Within GW (G₀W₀@r2SCAN), LiBePO4 (space group P2_1/c, No. 14) is found to have a computed VBM–CBM gap of 10.12 eV.
Within PBEsol, lanthanum phosphide (La4P3) (space group I-43d, No. 220) is found to have an enthalpy of formation of -1.38 eV/atom.
copper nickel oxide (CuNi2O3) (space group Cmcm, No. 63) (transition: Néel) was studied in r2SCAN linear response, where its T_N^MFA (linear response) equals 464 K, its Curie-Weiss temperature from linear response equals -333 K, its linear-response magnon bandwidth W equals 255 meV and its spin-wave speed c from linear-response exchange parameters equals 59.7 km/s.
Within r2SCAN, yttrium nickel germanide (YNiGe2) (space group Cmcm, No. 63) is found to have a magnetic moment of 0.00 μ_B/atom.